With PET-OMat-S (machine-learned potential), we obtain for Ir3CuZn4 (space group Cmcm) a formation energy of -0.17 eV atom⁻¹.
With RPA@PBEsol, we obtain for monoclinic PdPt4 (space group C2/m) (remark: doubtful: it includes the strain energy of another functional's geometry) a formation energy of -0.02 eV atom⁻¹.
With RPA@r2SCAN, we obtain for cubic CdAg3 (space group Pm-3m) a formation energy of -0.07 eV atom⁻¹.
Calculations on tetragonal CuAl3P2Se2 (space group P-4m2) with SCAN+rVV10 yield a formation energy of -0.72 eV atom⁻¹.